ωB97M-V//ωB97X-D3(BJ) predicts that gaseous RhMe⁺ (cation of: methylrhodium) has a spin multiplicity of the ground state of 2.
ωB97M-V//ωB97X-D3(BJ) gives gaseous AsOF2⁺ (cation of: difluorooxoarsenic) a spin multiplicity of the ground state of 1.
ωB97M-V//ωB97X-D3(BJ) gives gaseous W(C6H6)(CO)3⁺ (cation of: (benzene)tricarbonyltungsten) a spin multiplicity of the ground state of 2.
ωB97M-V//ωB97X-D3(BJ) predicts that gaseous SnMe(NMe2)2⁺ (cation of: bis(dimethylamido)(methyl)tin) has a spin multiplicity of the ground state of 1.